Calculated properties

Task: estimate the r2SCAN on r2SCAN+rVV10 geometries result for a free-standing (0001) film of 7 cation layers cut from wurtzite (P63mc) ZnO (2×2 cell, with 2 × (OH⁻ added on the positive face and H⁺ added on the negative face), doped with 1 In for Zn and 1 N for O per 36 Å² cell, dopants in the middle layers) (remark: not checked against measurements).
Answer: solution energy (taking up bixbyite In2O3 and NH3 and giving off wurtzite ZnO and H2O) 2.347 eV per In

Task: estimate the PBEsol on r2SCAN+rVV10 geometries result for a free-standing (101) film of 6 cation layers cut from anatase (I41/amd) TiO2 (2×1 cell, bare, doped with 2 In for Ti and 1 O vacancy per 39 Å² cell, dopants in the second cation layer) (remark: not checked against measurements).
Answer: solution energy (taking up bixbyite In2O3 and giving off rutile TiO2) 1.362 eV per In and change in vacuum-level discontinuity on dopant incorporation (surface near the dopants minus remote surface) -0.44 eV